Computed values

formula, system, functional, remark, log10(r(NH-covered TiN)/r(Si3N4)) at 250 °C
"TiN(111), with a full layer of NH in the places of the next N versus amorphous Si3N4 with 4.3 NH2 and 4.3 NH per nm²", "initial uptake of MoF6 with no inhibitor, under 10 Pa of precursor", transition-state theory on optB88-vdW//r2SCAN+rVV10 (no better than guessing on published processes), "r2SCAN+rVV10 missed its lab check on sticking probabilities; first steps on ideal surfaces, not a film's selectivity; one patch of a glass that a learned potential made; the slab has a lower form; this approach missed its lab check on selectivity; uptake on NH-covered TiN may be too high", 0.5